{"formula": "cubic CsPbI3", "xc": "DFT (PBEsol)", "calculated smallest direct gap [eV]": 1.147}
{"formula": "orthorhombic H3AlO3", "sg": "P212121, orthorhombic", "case": "+1% biaxial strain in the (001) plane", "xc": "PBE0@PBE", "calculated smallest direct gap [eV]": 8.253}
{"formula": "monoclinic scandium indium aluminum nitride Sc3In2Al3N8", "sg": "Cm, monoclinic", "xc": "DFT-LDA", "calculated smallest direct gap [eV]": 1.766}
{"formula": "tetragonal hafnium tin oxide HfSn3O8", "sg": "P-42m, tetragonal", "xc": "DFT (PBE)", "calculated smallest direct gap [eV]": 1.841}
{"formula": "tetragonal Ruddlesden-Popper Sr3Hf2O7", "case": "at 4.5 GPa", "xc": "HSE06 hybrid DFT", "calculated smallest direct gap [eV]": 5.508}
{"formula": "rhombohedral ordered Ga0.5Al1.5S3", "sg": "R3, rhombohedral", "xc": "SCAN", "calculated smallest direct gap [eV]": 2.486}
{"formula": "hexagonal SiC", "sg": "P63/mmc, hexagonal", "xc": "GFN1-xTB (tight binding)", "calculated smallest direct gap [eV]": 4.147, "experimental value": "SiC (cubic, F-43m): smallest direct gap = 6.0 eV (300 K)"}
{"formula": "zinc-blende InN", "xc": "HSE03", "calculated smallest direct gap [eV]": 0.335, "experimental value": "band gap = 0.61 eV (zincblende, direct)"}
{"formula": "Ag2TaNbO6", "sg": "R-3", "xc": "HSE06@PBE", "calculated smallest direct gap [eV]": 3.577}
{"formula": "defect chalcopyrite HgGa2S4", "sg": "I-4", "case": "+2% uniaxial strain along [001]", "xc": "PBE+D3(BJ)", "calculated smallest direct gap [eV]": 1.744, "experimental value": "unstrained HgGa2S4 (I-4): smallest direct gap = 2.84 eV"}
{"formula": "Zn2SiO4", "sg": "I-42d", "case": "+1.5% biaxial strain in the (001) plane, other dimensions held", "xc": "HSE06@PBE", "calculated smallest direct gap [eV]": 4.587, "experimental value": "unstrained Zn2SiO4 (willemite, R-3): band gap = 5.4 eV"}
{"formula": "tetragonal ordered Cd0.8Hg0.2S", "sg": "I-4m2, tetragonal", "xc": "DFT (PBE)", "calculated smallest direct gap [eV]": 0.659}
{"formula": "WMoTe4", "case": "sheet", "xc": "optB88-vdW", "calculated smallest direct gap [eV]": 1.002}
{"formula": "rhombohedral SrSbSe3", "sg": "R-3, rhombohedral", "xc": "PBE0@PBE", "calculated smallest direct gap [eV]": 2.941}
{"formula": "trigonal cesium bismuth molybdenum oxide CsBiMo2O8", "sg": "P-3m1, trigonal", "xc": "HSE06@PBE", "calculated smallest direct gap [eV]": 4.907}
{"formula": "trigonal ordered WS0.5Se1.5", "sg": "P3m1, trigonal", "xc": "HSE06 hybrid DFT", "calculated smallest direct gap [eV]": 1.820}